Calculated properties

crystal & case & method & mean internuclear distance r of the bonds taking part in the stretch [Å] \\
\hline
(101) surface of α-cristobalite SiO$_{2}$ with 4.9 Q³ silanols/nm² & band of the C-O stretch of CO bonded to Ru (the higher in wavenumber of 2 such; one mode per cell) at the reacting site before the step O-Ru(C5H5)(CO)2* + H2O → O-Ru(OH)(CO)2* + CpH (earlier: RuCpEt(CO)2 binds at O-H and loses Et as C2H6), 1.6 nm² supercell & rev-vdW-DF2 & 1.157 \\